Simulation summary

With EAM (force field), we obtain for trigonal Mg$_6$Pd$_2$Cu (P$\bar{3}$m1) a lowest optical phonon at the zone centre (negative if imaginary) of 63.41 cm⁻¹.
Calculations on CoPbO6At (P312) with PET-MAD-S 1.6 (machine-learned potential) yield a lowest optical phonon at the zone centre (negative if imaginary) of 88.96 cm⁻¹.
With GGA-PBEsol, we obtain for tetragonal In$_4$AlP$_4$As (I$\bar{4}$m2) a calculated band gap of 0.70 eV.
With GGA-PBEsol, we obtain for a (101)-oriented tetragonal Au$_4$Cu surface (I4/mmm) (11.3 Å film) a surface energy of 1.34 J/m2. In experiments on Cu0.2Au0.8 (alloy), the mean surface energy is 1.14 J/m² (1123 K).
Calculations on trigonal Fe$_2$Co$_5$Ni$_3$ (P3m1) with GGA-PBEsol yield a density of states within about 0.4 eV of the Fermi level of 1.351 states/eV per atom, a spin polarisation near the Fermi level of -26.90 % and a largest spin moment on one atom of 2.150 μB.
Calculations on Co$_{\mathrm{Ni}}$ in ε-FeSi-type NiSi (1 in 16) with rMS-RPBEl (remark: doubtful: the average over energy may be far from the value at the Fermi level itself, and can even change the other way) yield a density of states within about 0.4 eV of the Fermi level of 0.331 states/eV per atom.
With HSE03, we obtain for PtNi2Si4 (R-3m) a calculated band gap of 0.00 eV.
With r²SCAN+D3(BJ)+SOC, we obtain for a sheet of TeSe2 (C2) (1 layer) a mean electron mass of 0.48 m_e.
With LDA, we obtain for rhombohedral MnPt$_2$Al$_4$ (R$\bar{3}$m) a density of states within about 0.2 eV of the Fermi level of 0.707 states/eV per atom, a spin polarisation near the Fermi level of -73.24 % and a largest spin moment on one atom of 1.769 μB.
Calculations on a sheet of Ag2TeCl6 (R-3) (2 layers) with HSE06+D3(BJ) yield a mean electron mass of 0.95 m_e.
With LDA, we obtain for a (001)-oriented monoclinic InGa$_2$AlO$_6$ surface (C2/c) (7.8 Å film) an electron affinity of 5.41 eV.
With LDA, we obtain for Re$_{\mathrm{Ta}}$ (next to 3 N and 3 O) in gamma-TaNO (1 in 12) (remark: doubtful: it includes the strain energy of another functional's geometry) a substitution energy of 5.36 eV.